First-principles data

Zn₂Al₂S₅ in P2₁, no. 4 by HSE06 -> ΔHf -1.1 eV atom⁻¹
Ca₃Al₂O₆ (tricalcium aluminate) in R3c, no. 161 by r2SCAN -> ΔHf -3.3 eV atom⁻¹; vs experiment: Ca3Al2O6 (Pa-3): formation enthalpy = -3587.8 kJ/mol (298.15 K)
Si₃As₄ in P4̄3m, no. 215 by r2SCAN+rVV10 -> ΔHf -0.1 eV atom⁻¹
Ba₃Ir(CN)₃ in P6₃/m, no. 176 by r2SCAN -> ΔHf -0.8 eV atom⁻¹